First-principles data

- Al10Sr7 in No. 166: r²SCAN mean Sr Bader volume 22.7 Å3, mean Al Bader volume 31.0 Å3
- AlHfPd5 in No. 123: r²SCAN volume-normalized absorption cross section of a small nanosphere in water (400–700 nm) 8.2 μm²/μm³, volume-normalized absorption cross section of a small nanosphere in water (700–1350 nm) 3.2 μm²/μm³
- NbSn6V6 in No. 191: r²SCAN DOS at EF with SOC 0.41 per eV per atom
- F8Mg2SrV in No. 65: r²SCAN+U net magnetic moment μ 0.2 μB/atom
- Co2Ga2Mg in No. 83: r²SCAN elastic constant C16 -20.1 GPa
- Nb2VZn in P4/mmm: r²SCAN Nb 4d PDOS at EF (states/eV/Nb atom) 0.89, V 3d PDOS at EF (states/eV/V atom) 0.96, Zn 3d PDOS at EF (states/eV/Zn atom) 0.019
- LiNa3O7P2 in No. 20: GW (G0W0@r²SCAN) calculated minimum direct band gap 9.06 eV, VBM quasiparticle weight Z 0.82, Z(CBM) 0.88
- Cu3F12K2Li in No. 5: r²SCAN minimum Cu–F interatomic distance 1.84 angstrom, minimum Li–F interatomic distance 1.95 angstrom, minimum K–F interatomic distance 2.61 angstrom